crystal & symmetry & theory & remark & result \\
\hline
Ag(110)/ML α-In$_2$Se$_3$ (tetrahedral In down) & - & r2SCAN+rVV10 with HSE06 band edges & this method failed a lab check: a barrier's change between two contacts, against spectra & electron barrier height 0.0994 eV; hole barrier height 1.44 eV \\
RbFe2Te3 & Cmcm & r2SCAN meta-GGA & - & shear modulus 8 GPa; Young's modulus 21 GPa \\